Relaxed structures from a DFT study of the gas-phase protolysis SiH2(N(CH3)2)(OH) + H2O → SiH(N(CH3)2)(OH)2 + H2

They can include metastable forms and fragments. Learned potentials proposed many of the starting structures.

A free molecule (2 C, 9 H, 1 N, 1 O and 1 Si atoms, singlet), relaxed in ωB97X-D3(BJ):
14
pbc="F F F"
C -1.331 0.764 0.38
H -2.14 0.12 0.004
H -1.31 1.685 -0.235
H -1.591 1.061 1.413
N -0.066 0.057 0.349
C 1.053 0.824 0.864
H 0.87 1.133 1.91
H 1.24 1.739 0.27
H 1.972 0.219 0.848
Si 0.185 -1.379 -0.539
H -1.141 -2.05 -0.605
H 1.224 -2.187 0.137
O 0.795 -1.211 -2.071
H 0.24 -0.775 -2.724

A free molecule (2 C, 9 H, 1 N, 2 O and 1 Si atoms, singlet), relaxed in ωB97X-D3(BJ):
15
pbc="F F F"
C 0.53 -1.612 -0.66
H -0.01 -1.848 -1.597
H 1.587 -1.439 -0.912
H 0.479 -2.505 -0.009
N -0.025 -0.453 0.009
C -1.425 -0.586 0.372
H -1.574 -1.439 1.06
H -1.776 0.324 0.882
H -2.066 -0.748 -0.515
Si 0.715 1.076 -0.012
H 2.133 0.848 -0.382
O 0.584 1.859 1.438
H 0.909 1.388 2.21
O -0.021 2.103 -1.066
H -0.039 3.032 -0.817

The reactants' complex (2 C, 11 H, 1 N, 2 O and 1 Si atoms, singlet), relaxed in ωB97X-D3(BJ):
17
pbc="F F F"
C 0.649 -1.689 0.085
H 0.411 -2.432 -0.701
H 0.373 -2.134 1.057
H 1.737 -1.525 0.081
N -0.052 -0.426 -0.111
C -1.505 -0.58 -0.116
H -1.987 0.398 -0.261
H -1.852 -0.988 0.85
H -1.85 -1.261 -0.918
Si 0.613 0.735 -1.227
H 2.085 0.64 -1.037
H 0.262 0.457 -2.645
O -0.005 2.216 -0.904
H 0.03 2.452 0.04
O 0.107 1.669 1.882
H 0.138 0.802 1.423
H 0.846 1.666 2.501
